## GeSi6C in R3m, +1.6% [1-100] uniaxial strain
r²SCAN results
unit-cell parameter c: 36.41 angstrom
crystal density: 2.869 g cm⁻³
average nearest-neighbor distance ⟨dNN⟩: 2.196 angstrom
d_min(C–first shell): 1.899 angstrom
longest C–X distance (X = first-shell neighbor): 1.899 angstrom
average lateral strain: -0.323 %